At the MACE-MPA-0+D3(BJ) (machine-learned potential) level, CaLa2O6Zr [R3, no. 146] shows a wavenumber of the lowest-lying optical phonon at the Brillouin zone centre (negative if imaginary) of 111.7 1/cm.
According to CHGNet 0.3.0 (machine-learned potential), VFe3 [Pm-3m] (+1% uniaxial strain along [111]) has a wavenumber of the lowest-lying optical phonon at the Brillouin zone centre (negative if imaginary) of 139.1 1/cm.
According to optPBE-vdW, InAl3PSb3 [R3m] has a wavenumber of the lowest-lying optical phonon at the Brillouin zone centre (negative if imaginary) of 39.06 1/cm.
According to r²SCAN, Ge2S8SiSn [P-4, no. 81] (fixed SnGe2SiSe8 cell) has a wavenumber of the lowest-lying optical phonon at the Brillouin zone centre (negative if imaginary) of 49.75 1/cm.
At the PET-OMat-S (machine-learned potential) level, FeNi2RuY4 [I4/mmm, no. 139] (-2.25% (110) biaxial strain, out-of-plane dimension fixed) shows a wavenumber of the lowest-lying optical phonon at the Brillouin zone centre (negative if imaginary) of 85.80 1/cm.
According to GGA-PBEsol, AuInTe4 [C2/m, no. 12] (biaxially strained by -1.5% in the (001) plane) has a wavenumber of the lowest-lying optical phonon at the Brillouin zone centre (negative if imaginary) of -28.40 1/cm.
According to r²SCAN+rVV10, PbBrI [P21/m] (-2% biaxial strain in the (100) plane) has a wavenumber of the lowest-lying optical phonon at the Brillouin zone centre (negative if imaginary) of 21.39 1/cm.
According to PET-OMAD-S (machine-learned potential), Ge4SeTe3 [P4/mmm, no. 123] has a wavenumber of the lowest-lying optical phonon at the Brillouin zone centre (negative if imaginary) of -102.4 1/cm.
According to PET-MAD-S 1.6 (machine-learned potential), CGa2Ti6 [P4/mmm, no. 123] (+2% [001] uniaxial strain, lateral dimensions fixed) has a wavenumber of the lowest-lying optical phonon at the Brillouin zone centre (negative if imaginary) of 120.2 1/cm.
At the GGA-PBEsol level, aluminium sulfide (Al2S3) [R-3, no. 148] shows a wavenumber of the lowest-lying optical phonon at the Brillouin zone centre (negative if imaginary) of 161.9 1/cm and a κ_ph ∥ c at 300 K of 5.670 W/m-K.
At the GGA-PBEsol level, In2Sr3Zn [P4/mmm, no. 123] shows a wavenumber of the lowest-lying optical phonon at the Brillouin zone centre (negative if imaginary) of 57.54 1/cm.
At the GGA-PBEsol level, Mg2SSe [P-4m2] (+0.5% biaxial strain in the (100) plane) shows a wavenumber of the lowest-lying optical phonon at the Brillouin zone centre (negative if imaginary) of 96.50 1/cm, an average lattice thermal conductivity at 300 K of 15.33 W/m-K, an in-plane (⊥ c) lattice thermal conductivity at 300 K of 16.55 W/m-K, a κ_ph ∥ c at 300 K of 12.90 W/m-K and an orientation-averaged phonon thermal conductivity at 300 K for isotopically pure material of 16.25 W/m-K.